Compound & Space group & System & Method & Remark & Result \\
\hline
cubic Fe$_7$Mn & Fm-3m & - & HSE03 & - & net moment 3.18 μB per atom \\
BaCdOPo & P63mc & +0.75% biaxial strain in the (10-10) plane & DD-RSH-CAM & doubtful: the k-mesh, or the interpolation on it, may be too coarse & computed smallest direct gap 1.499 eV \\
trigonal B$_2$NP & P3m1 & biaxial ε$_∥$ = +3%, (10-10) plane & LDA & - & energy relative to the unstrained cell 27.42 meV/atom; mean in-plane stress, positive in tension 16.56 GPa \\
tetragonal CaCl$_2$I$_2$Rb$_2$ & I4/mmm & at 3 GPa & MACE-MPA-0 (machine-learned potential) & - & volume 34.2 Å³ per atom \\
cubic magnesium hexafluorostannate (MgSnF$_6$) & Fm-3m & - & r²SCAN & without LO-TO splitting & top optical phonon 661 cm⁻¹ \\
orthorhombic AgGaHg$_2$S$_2$Se$_2$ & Fmm2 & - & PET-OMAD-S (machine-learned potential) & - & transverse speed of sound in a polycrystal 1.559 km/s; elastic Debye temperature 179.7 K \\
tetragonal CoPtSi$_4$ & P4/mmm & at 12 GPa & GGA-PBEsol & - & density of states within about 0.2 eV of the Fermi level 0.204 states/eV per atom; Drude plasma energy (mean over directions) 5.193 eV; Drude plasma energy (in the basal plane) 5.362 eV; Drude plasma energy (along c) 4.836 eV; resistivity times mean free path, ρλ (mean over directions) 15.74 10⁻¹⁶ Ω m²; resistivity times mean free path, ρλ (in the basal plane) 15.32 10⁻¹⁶ Ω m² \\
monoclinic BiI$_2$PS$_2$ & Pm & - & PET-OMat-S+D3(BJ) (machine-learned potential) & - & volume 30.2 Å³ per atom \\
rhombohedral Li$_4$Sb$_2$Sr & R-3m & - & GGA-PBEsol & - & volume 22.5 Å³ per atom \\
MoMnFeAl & P4mm & - & GGA-PBEsol & - & volume 12.3 Å³ per atom \\
tetragonal MgSe$_2$Zn & P-4m2 & - & r²SCAN & - & volume 24.4 Å³ per atom \\
tetragonal Ge$_2$Ni$_3$Ru & P4mm & - & PET-OMat-S (machine-learned potential) & - & bulk modulus 184 GPa \\
monoclinic CrNaS$_4$Ti & Cm & - & MACE-MPA-0 (machine-learned potential) & without LO-TO splitting & top optical phonon 339 cm⁻¹ \\
monoclinic tin niobate (SnNb$_2$O$_6$) & C2/c & -2.4% strain applied along the [100] axis & r²SCAN & - & computed smallest direct gap 1.995 eV \\
tetragonal Cd$_3$Mg$_3$S$_4$Se$_2$ & P4mm & - & r2SCAN+SOC & doubtful: it includes the strain energy of another functional's geometry & energy of formation -1.13 eV per atom \\
monoclinic LiLu$_2$O$_6$Ru & P2$_1$/c & - & r²SCAN & - & net moment 0.30 μB per atom \\